Simulation summary

HSE12s gives the (0001) surface of Sc4Ir3 (R-3m) (21.9 Å film) a density of states within about 0.2 eV of the Fermi energy of 0.568 states/eV per atom.

HSE12s predicts that the S_Te defect in CdI2-type HfTe₂ (1-in-18 replacement) has a density of states within about 0.4 eV of the Fermi energy of 0.116 states/eV per atom.

BEEF-vdW gives the (11-20) surface plane of rhombohedral F₆GeSr (R-3m) (3.6 Å thin film) (remark: doubtful: it includes the strain energy of another functional's geometry) a surface energy per unit area of 0.27 J/m^2.

HSE06 hybrid DFT gives the v_O⁰ defect (site 4 of 4) in orthorhombic BaO₆PbSn₂ (Pmm2) (40-atom host supercell) a calculated E_LUMO − E_HOMO of 1.347 eV.

DFT-LDA predicts that the Si_Al defect (next to 6 Al, 2 Ir and 5 Pd) in rhombohedral Al₄IrPd₃ (R3) (1-in-16 replacement) (remark: doubtful: it includes the strain energy of another functional's geometry) has a substitution energy of 0.29 eV.

AM05 predicts that orthorhombic Au₃Sc₃Sn₂Zn (Amm2) has a density of states within about 0.4 eV of the Fermi energy of 0.457 states/eV per atom.

PET-OMat-S (machine-learned potential) gives the Li_Fe defect in linzhiite (FeSi₂) (1-in-8 replacement) a substitution energy of 1.67 eV.

OFR2 predicts that orthorhombic AuK₂O₂Rb₃Te (Pmm2) (remark: doubtful) has a hole conductivity effective mass (directional harmonic mean) of 1.926 m0.